Simulation summary

* Li2O3Ti (C2/m): PBE density 3.36 g/cm^3, energy above the convex hull of competing phases -45 meV/atom, cohesive energy (E_coh) 5.62 eV atom⁻¹ [experiment: Li2O3Ti (C2/c): density 3.42 g/cm³]
* CsInSn2S6 (C2/m): PBE atomic volume 32.0 Å³/atom
* AlLaPt (P2_1/c): r2SCAN atomic volume 22.4 Å³/atom
* BaMgO4Th (Cmc2_1): r2SCAN calculated band-gap energy 4.01 eV
* Mn4Rh3Te4 (P-43m): r²SCAN+rVV10 magnetic moment per atom 1.55 μB per atom
* MgCo2Ge (Fm-3m): r2SCAN magnetic moment per atom 0.00 μB per atom
* LiCuS (P-1), no spin: r2SCAN density 3.23 g/cm^3, cohesive energy (E_coh) 3.61 eV atom⁻¹
* CuGaSe4Zn2 (P-42c): HSE06 calculated minimum direct energy gap 1.62 eV
* Na3SbTe4 (P-43m): PBE formation energy per atom -0.49 eV atom⁻¹
* MnH(NH2) (Pma2): r²SCAN+rVV10 magnetic moment per atom 0.00 μB per atom
* Ca3InSb3 (Pnma): r2SCAN density 4.59 g/cm^3, energy above the convex hull of competing phases -4 meV/atom, cohesive energy (E_coh) 3.33 eV atom⁻¹
* CsBiNb2O7 (Amm2): r2SCAN formation energy per atom -2.49 eV atom⁻¹